DFT results

## orthorhombic Ba2Pt3PdGa4 in No. 21, tin-on-gallium substitution (site 3 of 3), site fraction 1/12
optB88-vdW results
remark: doubtful: it includes the strain energy of another functional's geometry
substitution energy: 0.45 eV

## BaTiO3 in C2221, Rb substituting for Ba (site 2 of 2), 1 in 6
r2SCAN meta-GGA results
substitution energy: 4.80 eV

## Ca2MgPt4Al3 in P-4m2, Li substituting for Mg, 1 in 4
rMS-RPBEl results
remark: doubtful: it includes the strain energy of another functional's geometry
substitution energy: 0.29 eV

## rhombohedral PtAu in No. 166, nickel-on-platinum substitution, site fraction 1/16
MACE-MPA-0 (machine-learned potential) results
substitution energy: 0.25 eV

## B2 RuAl in Pm-3m, Au substituting for Al, 1 in 16
PET-OMat-S (machine-learned potential) results
substitution energy: 2.52 eV

## monoclinic Au6AgIn2Sb in No. 8, lead-on-indium substitution (10-fold site), site fraction 1/6
HSE06 hybrid DFT results
remark: doubtful: it includes the strain energy of another functional's geometry
substitution energy: 0.60 eV

## cubic Ti3Sn in No. 221, hafnium-on-tin substitution, site fraction 1/8
PET-OMat-S (machine-learned potential) results
substitution energy: 1.43 eV

## PtAu2 in I4/mmm, Fe substituting for Pt, 1 in 9
r2SCAN meta-GGA results
remark: doubtful
substitution energy: -0.15 eV

## Ca2Pd3Si in R-3m, Ga substituting for Si, 1 in 4
PET-MAD-S 1.6 (machine-learned potential) results
substitution energy: 0.11 eV

## tetragonal CaCoSb2 in No. 129, manganese-on-cobalt substitution, site fraction 1/8
PET-OMat-S (machine-learned potential) results
substitution energy: 0.31 eV

## AlB2-type tantalum diboride, oxygen-on-boron substitution, site fraction 1/16
rMS-RPBEl results
remark: doubtful: it includes the strain energy of another functional's geometry
substitution energy: 1.37 eV

## MgHgSe2 in I-42d, Ag substituting for Mg, 1 in 10
PET-MAD-S 1.6 (machine-learned potential) results
substitution energy: 2.99 eV

## triclinic Ta3Nb3AsP5 in No. 1, hafnium-on-tantalum substitution (next to 4 As and 2 P), site fraction 1/12
r2SCAN meta-GGA results
substitution energy: -0.43 eV

## chalcopyrite-type CuPN2, beryllium-on-copper substitution, site fraction 1/8
HSE06 hybrid DFT results
remark: doubtful: it includes the strain energy of another functional's geometry
substitution energy: 1.45 eV

## trigonal Sc2C (discandium carbide) in No. 164, silver-on-scandium substitution, site fraction 1/18
r2SCAN meta-GGA results
substitution energy: 1.79 eV

## triclinic Na2H4NiSe2O10 in No. 2, tellurium-on-selenium substitution, site fraction 1/4
DFT (PBEsol) results
remark: doubtful: the cell isn't fully relaxed
substitution energy: 0.03 eV

## α-PbO2-type tin(IV) oxide, rhenium-on-tin substitution, site fraction 1/8
MACE-MPA-0 (machine-learned potential) results
substitution energy: 1.69 eV

## tetragonal Co3Pt2Pd2Ni in No. 115, aluminum-on-cobalt substitution (site 3 of 3), site fraction 1/12
MACE-MPA-0 (machine-learned potential) results
substitution energy: -2.07 eV

## monoclinic V11Ru in No. 12, tungsten-on-vanadium substitution (site 1 of 5), site fraction 1/22
r2SCAN meta-GGA results
substitution energy: -0.04 eV

## triclinic Zr7As4 in No. 2, lead-on-arsenic substitution (site 4 of 4), site fraction 1/16
HSE06 hybrid DFT results
substitution energy: 2.71 eV

## hexagonal Ti2GaN in No. 194, tantalum-on-titanium substitution, site fraction 1/16
HSE06 hybrid DFT results
substitution energy: 1.06 eV

## triclinic Ba4PI5 in No. 2, selenium-on-iodine substitution (site 3 of 3), site fraction 1/15
DFT (PBEsol) results
substitution energy: 1.40 eV

## ScZrIn in P63/mmc, Sn substituting for In, 1 in 12
HSE06 hybrid DFT results
remark: doubtful: the cells may differ in a second way, such as a distortion that only some of them made, so their differences needn't come from the stated change
substitution energy: -0.94 eV

## Ca2RuAgO6 in R3, K substituting for Ca (site 1 of 2), 1 in 14
r2SCAN meta-GGA results
substitution energy: 4.47 eV